Computed values

r²SCAN with a full core hole predicts that an O atom (neighbours Ga at 1.83 Å (which has 4 O), In at 2.11 Å (6 O), In at 2.18 Å (5 O)) in amorphous InGaZnO4 (defect-free, quenched sample 8, 1 eV broadening, energy scale calibrated to ZnO's measured peak) (remark: not checked against measurements; a learned potential made the glass) has a peak absorption cross section at the oxygen K edge (1st peak out of 2) of 0.91 Mb and an oxygen K-edge photoabsorption cross section at peak 2 of 2 of 0.94 Mb.
LAK with a full core hole on r²SCAN geometries gives an O atom (neighbours In at 2.15 Å (which has 6 O), In at 2.22 Å (6 O), In at 2.26 Å (6 O), In at 2.34 Å (5 O); 3.87 Å from the defect) at an O vacancy (charge +2; the missing O was bonded to 3 In and 1 Zn; nearest metals In at 2.5 Å, In at 2.5 Å, In at 2.6 Å, Zn at 2.7 Å and In at 3.3 Å) in amorphous phase of In-Ga-Zn-O with 10:1:1 cation stoichiometry (broadening of 1 eV, energy axis shifted so the ZnO peak matches experiment) (remark: not checked against measurements; a learned potential made the glass) a peak absorption cross section at the oxygen K edge (1st peak out of 3) of 1.28 Mb, an oxygen K-edge photoabsorption cross section at peak 2 of 3 of 0.75 Mb and a σ_peak (O K-edge XAS, peak 3 of 3) of 0.37 Mb.
LAK with a full core hole on r²SCAN geometries predicts that an O atom (neighbours Zn at 1.99 Å (which has 4 O), In at 2.07 Å (5 O), In at 2.13 Å (6 O), Ga at 2.25 Å (5 O)) in amorphous phase of In-Ga-Zn-O with 1:1:2 cation stoichiometry (quenched structure 3, no defects, broadening of 1 eV, energy axis shifted so the ZnO peak matches experiment) (remark: not checked against measurements; a learned potential made the glass) has a peak absorption cross section at the oxygen K edge (1st peak out of 2) of 1.07 Mb and an oxygen K-edge photoabsorption cross section at peak 2 of 2 of 0.77 Mb.
r²SCAN with half a core hole predicts that an O atom (neighbours Ga at 1.87 Å (which has 5 O), Zn at 2.00 Å (4 O), Zn at 2.04 Å (5 O), In at 2.32 Å (6 O)) in amorphous phase of In-Ga-Zn-O with 1:1:4 cation stoichiometry (quenched structure 1, no defects, broadening of 1 eV, energy axis shifted so the ZnO peak matches experiment) (remark: not checked against measurements; a learned potential made the glass) has a peak absorption cross section at the oxygen K edge (1st peak out of 3) of 0.78 Mb, an oxygen K-edge photoabsorption cross section at peak 2 of 3 of 1.09 Mb and a σ_peak (O K-edge XAS, peak 3 of 3) of 0.98 Mb.
r²SCAN with half a core hole predicts that an O atom (neighbours Ga at 1.85 Å (which has 5 O), Ga at 1.86 Å (4 O), Zn at 1.90 Å (4 O)) in amorphous phase of In-Ga-Zn-O with 1:2:1 cation stoichiometry (quenched structure 4, no defects, broadening of 1 eV, energy axis shifted so the ZnO peak matches experiment) (remark: not checked against measurements; a learned potential made the glass) has a peak absorption cross section at the oxygen K edge (1st peak out of 3) of 1.25 Mb, an oxygen K-edge photoabsorption cross section at peak 2 of 3 of 1.02 Mb and a σ_peak (O K-edge XAS, peak 3 of 3) of 0.91 Mb.
r²SCAN with half a core hole gives an O atom (neighbours Ga at 1.94 Å (which has 4 O), Zn at 2.06 Å (5 O), In at 2.07 Å (6 O), In at 2.23 Å (5 O)) in amorphous In-Ga-Zn oxide (In:Ga:Zn = 2:1:1) (defect-free, quenched sample 4, 1 eV broadening, energy scale calibrated to ZnO's measured peak) (remark: not checked against measurements; a learned potential made the glass) a peak absorption cross section at the oxygen K edge (1st peak out of 3) of 0.83 Mb, an oxygen K-edge photoabsorption cross section at peak 2 of 3 of 0.91 Mb and a σ_peak (O K-edge XAS, peak 3 of 3) of 1.19 Mb.
LAK with a full core hole on r²SCAN geometries predicts that an O atom (neighbours Zn at 1.88 Å (which has 4 O), Zn at 1.95 Å (4 O), In at 2.12 Å (5 O)) in amorphous In-Ga-Zn oxide (In:Ga:Zn = 1:3:2) (defect-free, quenched sample 2, 1 eV broadening, energy scale calibrated to ZnO's measured peak) (remark: not checked against measurements; a learned potential made the glass) has a peak absorption cross section at the oxygen K edge (1st peak out of 5) of 0.81 Mb, an oxygen K-edge photoabsorption cross section at peak 2 of 5 of 0.60 Mb, a σ_peak (O K-edge XAS, peak 3 of 5) of 0.72 Mb, an O K-edge XAS intensity at the top of peak 4 of 5 (as a cross section) of 0.69 Mb and an O K-edge XAS intensity at the top of peak 5 of 5 (as a cross section) of 0.46 Mb.
LAK with a full core hole on r²SCAN geometries predicts that an O atom (neighbours Zn at 1.95 Å (which has 4 O), In at 2.06 Å (5 O), In at 2.16 Å (5 O), In at 2.64 Å (6 O)) in amorphous phase of In-Ga-Zn-O with 2:1:2 cation stoichiometry (quenched structure 4, no defects, broadening of 1 eV, energy axis shifted so the ZnO peak matches experiment) (remark: not checked against measurements; a learned potential made the glass) has a peak absorption cross section at the oxygen K edge (1st peak out of 3) of 0.94 Mb, an oxygen K-edge photoabsorption cross section at peak 2 of 3 of 0.71 Mb and a σ_peak (O K-edge XAS, peak 3 of 3) of 0.72 Mb.
r²SCAN with a full core hole predicts that the mean spectrum of 8 random O atoms in amorphous oxide of In and Zn in the atomic ratio 1:3 (quenched structure 2, no defects, broadening of 1 eV, energy axis shifted so the ZnO peak matches experiment) (remark: not checked against measurements; a learned potential made the glass) has a peak absorption cross section at the oxygen K edge (1st peak out of 2) of 0.92 Mb and an oxygen K-edge photoabsorption cross section at peak 2 of 2 of 0.80 Mb.
LAK with a full core hole on r²SCAN geometries gives an O atom (of a hydroxyl; neighbours In at 2.18 Å (which has 6 O), In at 2.19 Å (6 O), In at 2.27 Å (5 O); H at 0.984 Å; 0.98 Å from the defect) at interstitial H (charge +1; as a hydroxyl; nearest metals In at 2.3 Å, In at 2.5 Å, In at 2.6 Å, Ga at 2.6 Å and In at 3.2 Å) in amorphous phase of In-Ga-Zn-O with 5:1:3 cation stoichiometry (broadening of 1 eV, energy axis shifted so the ZnO peak matches experiment) (remark: not checked against measurements; a learned potential made the glass) a peak absorption cross section at the oxygen K edge (1st peak out of 2) of 1.54 Mb and an oxygen K-edge photoabsorption cross section at peak 2 of 2 of 0.94 Mb.
LAK with a full core hole on r²SCAN geometries predicts that an O atom (neighbours Zn at 2.01 Å (which has 4 O), In at 2.16 Å (6 O), In at 2.17 Å (7 O), In at 2.44 Å (6 O)) in amorphous phase of In-Ga-Zn-O with 4:1:1 cation stoichiometry (quenched structure 4, no defects, broadening of 1 eV, energy axis shifted so the ZnO peak matches experiment) (remark: not checked against measurements; a learned potential made the glass) has a peak absorption cross section at the oxygen K edge (1st peak out of 3) of 1.15 Mb, an oxygen K-edge photoabsorption cross section at peak 2 of 3 of 0.73 Mb and a σ_peak (O K-edge XAS, peak 3 of 3) of 0.46 Mb.
LAK with a full core hole on r²SCAN geometries predicts that an O atom (neighbours Ga at 1.90 Å (which has 4 O), Ga at 1.93 Å (5 O), Ga at 1.93 Å (4 O)) in amorphous Ga2O3 (defect-free, quenched sample 2, 1 eV broadening, energy scale calibrated to ZnO's measured peak) (remark: not checked against measurements; a learned potential made the glass) has a peak absorption cross section at the oxygen K edge (1st peak out of 4) of 1.40 Mb, an oxygen K-edge photoabsorption cross section at peak 2 of 4 of 1.07 Mb, a σ_peak (O K-edge XAS, peak 3 of 4) of 0.75 Mb and an O K-edge XAS intensity at the top of peak 4 of 4 (as a cross section) of 0.39 Mb.
r²SCAN with a full core hole predicts that an O atom (neighbours In at 2.06 Å (which has 5 O), In at 2.14 Å (5 O), In at 2.19 Å (6 O); 3.16 Å from the defect) at an O vacancy (charge 0; the missing O was bonded to 3 In and 1 Zn; nearest metals In at 2.0 Å, In at 2.4 Å, Zn at 2.6 Å, In at 2.8 Å and Zn at 3.4 Å) in amorphous oxide of In and Zn in the atomic ratio 1:1 (broadening of 1 eV, energy axis shifted so the ZnO peak matches experiment) (remark: not checked against measurements; a learned potential made the glass) has a peak absorption cross section at the oxygen K edge (1st peak out of 2) of 0.91 Mb and an oxygen K-edge photoabsorption cross section at peak 2 of 2 of 0.78 Mb.
LAK with a full core hole on r²SCAN geometries predicts that an O atom (neighbours In at 2.11 Å (which has 5 O), In at 2.13 Å (6 O), In at 2.16 Å (6 O), In at 2.44 Å (5 O)) in In₂O₃ in the amorphous state (quenched structure 4, no defects, broadening of 1 eV, energy axis shifted so the ZnO peak matches experiment) (remark: not checked against measurements; a learned potential made the glass) has a peak absorption cross section at the oxygen K edge (1st peak out of 2) of 1.32 Mb and an oxygen K-edge photoabsorption cross section at peak 2 of 2 of 0.66 Mb.